DFT results

- diamond cubic Si [Fd-3m], Al on Si's site next to interstitial Fe, charge +1, spin 2, about Cs symmetry, nucleus: Si with 4 Si at 2.36 to 2.40 Å and 1 Fe at 2.90 Å, 2.9 Å from the atom with the most spin, mean of 2 alike: PBEsol on HSE06 geometries (remark: the isotropic part lacks core polarization) isotropic ²⁹Si hyperfine parameter A_iso -5.47 MHz, b(²⁹Si) (A∥ = a + 2b) -0.51 MHz